Formula	Case	Method	Remark	ΔE_FS of a substitutional solute, bulk CoSi₂ site to CoSi₂ fracture surface (negative if bound) [eV]
As_Si at the coincidence-site-lattice interface between Si-terminated CoSi₂(111) and N-terminated wurtzite AlN(0001̄)	solute coverage 1 atom per 1.10 nm², 9:13 coincidence cell, 13.9° rotation, AlN strained 0.7% and 0.7%	r²SCAN	not checked against measurements; an idealized interface, with no sites tried inside the AlN; the conductor would break within itself first	-1.52